{"compound": "TiZrPb2O6", "space_group": "Pmm2, #25", "system": "started as Pmm2", "method": "DFT (PBE)", "remark": "doubtful: it includes the strain energy of another functional's geometry", "ΔEf [eV/atom]": -2.37}
{"compound": "fluorite-type CoSi2", "space_group": "Fm-3m, #225", "system": "at 6 GPa", "method": "PET-OMat-S (machine-learned potential)", "remark": "without LO-TO splitting", "highest Γ-point phonon frequency [cm-1]": 357}
{"compound": "In2Te3", "system": "free-standing 2D crystal", "method": "PBEsol+D3", "electron effective mass [m0]": 0.16}
{"compound": "ordered Si0.5Ge0.5", "space_group": "Cm, #8", "method": "GFN1-xTB (tight binding)", "calculated Eg [eV]": 0.31, "lab value": "Si0.5Ge0.5 (alloy, amorphous): optical gap 1.43 eV (film, hydrogenated a-Si,Ge:H, about 50 at.% Ge, magnetron sputtered, Tauc plot)"}